First-principles data

compound	system	method	nearest-neighbour Mo–O distance, charge state -1 [Å]	Δr(Mo) from the lattice site, q = -1 [Å]	nearest-neighbour Mo–O distance, charge state -2 [Å]	Δr(Mo) from the lattice site, q = -2 [Å]
rhombohedral BaTiO<sub>3</sub>	Ti-site Mo (Mo<sub>Ti</sub>)	HSE06 hybrid DFT	2.10	0.16	2.09	0.15